Simulation summary

## Sc3InO6 (R3)
PBEsol results
theoretical smallest direct gap: 3.923 eV

## Tb2O2Se (I4/mmm)
LDA results
theoretical energy band gap: 0.00 eV

## AlSb (F-43m)
PBEsol results
electron band mass: 0.32 m₀
observed: electron mass = 0.29 m_e (zincblende, conductivity)

## Ca2SiO4 (#139), pressure: 16 GPa
vdW-DF3-opt2 results
single-crystal elastic constant C33: 434.7 GPa
single-crystal elastic constant C44: 110.8 GPa
Poisson's ratio from the Hill-averaged bulk and shear moduli: 0.268
aggregate compressional wave velocity VP: 9.918 km/s
polycrystalline shear wave velocity: 5.586 km/s
Debye temperature derived from elastic moduli: 863.8 K

## intermetallic Ca3RhCu (#11), (100) biaxial strain, ε∥ = +1.6%, ε⊥ = 0
AM05 results
remark: doubtful
electronic DOS in a window of about ±0.2 eV centered on the Fermi energy: 0.365 states/eV per atom

## intermetallic InBi (#225)
HSEsol results
theoretical energy band gap: 0.00 eV

## Mo2O3 (molybdenum oxide) (#167), uniaxially strained by +1% along [11-20]
PET-MAD-S 1.6 (machine-learned potential) results
E_strained − E_unstrained: 0.816 meV/atom
uniaxial normal stress (compression negative): 2.452 GPa

## β-SnS (Cmcm), +1% biaxial strain in the (010) plane
r²SCAN results
electron band mass: 0.24 m₀
observed: unstrained SnS (Pnma): electron mass = 0.45 m_e (density-of-states, approximate)

## ordered Ba0.5Sr0.5ZrO3 (#44), uniaxially strained by +1% along [100]
rSCAN results
electron band mass: 0.69 m₀

## Na2FeRuSe6 (sodium iron ruthenium selenide) (#148)
r²SCAN+SOC results
electronic DOS in a window of about ±0.2 eV centered on the Fermi energy: 0.638 states/eV per atom
max. atomic spin moment ms: 2.924 Bohr magnetons
magnitude of the largest atomic orbital magnetic moment: 0.055 Bohr magnetons

## intermetallic Hf2MoIn (#123)
revTPSS results
electronic DOS in a window of about ±0.2 eV centered on the Fermi energy: 0.552 states/eV per atom
average electron speed at the Fermi level: 4.291 10⁵ m/s

## intermetallic NbNi7 (#187)
HSE06 results
cell volume per atom: 11.2 A^3/atom

## NaBrI6 (#166)
PBEsol results
single-crystal elastic constant C13: 12.92 GPa
single-crystal elastic constant C33: 17.38 GPa
single-crystal elastic constant C44: 13.01 GPa
Poisson's ratio from the Hill-averaged bulk and shear moduli: 0.325
aggregate compressional wave velocity VP: 2.299 km/s
polycrystalline shear wave velocity: 1.170 km/s

## Ta5Al2C3 (R-3m)
PET-OMat-S (machine-learned potential) results
cell volume per atom: 13.9 A^3/atom

## Mg2NbO3 (magnesium niobium oxide) (#164)
LDA results
remark: doubtful: it includes the strain energy of another functional's geometry
formation enthalpy: -2.71 eV/atom

## Sn5Se6 (R-3m), +1% biaxial strain in the (0001) plane
rev-vdW-DF2 results
theoretical energy band gap: 0.00 eV